DFT results

formula, symmetry, functional, remark, net moment [μB per atom]
Tb2HfN2S2, R3m, r²SCAN, 4f moments left out, 0.00
monoclinic K2Sn2S5, "C2/c, monoclinic", r2SCAN+rVV10, -, 0.00
MgIrGa3, Pm-3m, r²SCAN, -, 0.00
cubic Ba4Bi3, "I-43d, cubic", GGA-PBE, -, 0.00
cubic Sc2RuAl, "Fm-3m, cubic", r2SCAN+rVV10, -, 0.00
SrCu3Zn2, P6/mmm, r²SCAN, -, 0.00
orthorhombic ZrRhZn, "Cmcm, orthorhombic", r2SCAN+rVV10, -, 0.00
tetragonal RaAuBi, "I41md, tetragonal", r2SCAN+rVV10, -, 0.00
cubic caesium hafnium chloride (Cs2HfCl6), "Fm-3m, cubic", r²SCAN, -, 0.00
HoPdGe, Imm2, r²SCAN, 4f moments left out, 0.00
tetragonal copper aluminium ditelluride (CuAlTe2), "I-42d, tetragonal", r²SCAN, -, 0.00
tetragonal Ni4SnBi, "I4/mmm, tetragonal", r²SCAN, -, 0.00
trigonal potassium pentafluorodistannate(II) (KSn2F5), "P3, trigonal", r²SCAN, -, 0.00
monoclinic RaPdP, "P21/c, monoclinic", GGA-PBEsol, -, 0.00
Ra3AcRhO6, R-3c, r²SCAN, -, 0.00
tetragonal Na7O2Br3, "I4/mmm, tetragonal", r²SCAN, -, 0.00